{"compound": "clean TiN(100) surface", "system": "Si2Cl6 adsorbed on a full inhibitor layer of aniline (bound by aniline → C6H6N* + ½ H2; 4.5 per nm²), 1.78 nm² cell", "method": "r2SCAN+rVV10", "remark": "not checked against measurements; its electronic state is in doubt", "adsorption energy of the intact molecule, negative when bound [eV]": -0.40}
{"compound": "a-HfO2 with an OH site density of 6.7 sites/nm²", "system": "tetrakis(dimethylamido)hafnium adsorbed on a full inhibitor layer of butyl(dimethylamino)dimethylsilane (bound by SiMe2(nBu)(NMe2) + H* → SiC6H15* + C2H7N; 2.5 per nm²), 1.19 nm² cell", "method": "rev-vdW-DF2//r2SCAN+rVV10", "remark": "not checked against measurements; one patch of a glass that a learned potential made", "adsorption energy of the intact molecule, negative when bound [eV]": -0.70}